Q: What does r2SCAN meta-GGA give for WHfGe₂Si₂ in C2?
A: The average distance from the Hf site to its 14 nearest neighbors is 2.950 angstrom.